Calculated properties

We ran DFT-LDA on AlZn (110) [P4/mmm] (11.9-Å-thick slab) (remark: doubtful: it includes the strain energy of another functional's geometry) and found that its γ_surf is 1.12 J/m^2.
When Al2AuTi3 (100) [Cmmm] (7.8-Å-thick slab) is calculated with DFT (PBEsol), the average DOS within approximately ±0.2 eV of the Fermi level is 1.113 states/eV per atom.
We ran DFT (r2SCAN) on VMoSiGe3 [Cm] and found that its average DOS within approximately ±0.4 eV of the Fermi level is 0.335 states/eV per atom, its Hill shear modulus is 139.3 GPa, its VRH Young's modulus is 328.0 GPa, its mixing energy relative to VMoGe4 and VMoSi4 in the Cmme structure is 22.40 meV/atom, its polycrystalline Poisson's ratio ν (Hill average) is 0.177 and its polycrystalline longitudinal sound velocity is 6.840 km s⁻¹.
When Ge3Bi11SeTe21 [P31m] is calculated with rVV10, the calculated E_LUMO − E_HOMO is 0.000 eV.